With PBE, we obtain for tetragonal SrNi2Ge2 (space group I4/mmm, #139) a cell volume per atom of 18.2 Å3/atom.

Calculations on monoclinic HfTiIr2Si4 (space group Pm, #6) with rVV10 yield an enthalpy of formation of -0.39 eV/atom.